vdW-DF2 run on TiMo5Al2 (space group P-4m2, #115) finished: formation energy per atom = -0.26 eV/atom
PBEsol run on IrSb (space group P63/mmc, #194) finished: mean density of states in a window of roughly ±0.2 eV centred on E_F = 0.474 states/eV per atom, mean Fermi velocity ⟨v_F⟩ = 7.489 10⁵ m/s, polycrystalline shear modulus in the Voigt-Reuss-Hill approximation = 65.59 GPa, E_VRH = 175.7 GPa, elastic tensor component C11 = 246.3 GPa, elastic tensor component C12 = 160.3 GPa
HSE06 run on AlSiO3 (space group P-31m, #162), +2% uniaxial strain along [1-100], other dimensions held finished: avg. NN distance r_NN = 1.711 angstrom, minimum first-shell distance around Si = 1.662 angstrom, maximum distance from Si to its first-shell neighbors = 1.668 angstrom
LDA run on MgZnPbMnO6 (space group R3) finished: net magnetization = 0.30 μB/atom
r2SCAN run on Au6InSb (space group Pmm2) finished: formation energy per atom = -0.02 eV/atom
PET-OMat-S (machine-learned potential) run on VGe (space group P213) finished: B_0 = 149 GPa
HSE06+D3(BJ) run on C14H16Cl2N2O6 (space group P-1, #2), -1.2% biaxial strain in the (100) plane finished: calculated minimum direct energy gap = 2.516 eV
PBEsol run on ZrRuCoMg (space group F-43m) finished: B_0 = 154 GPa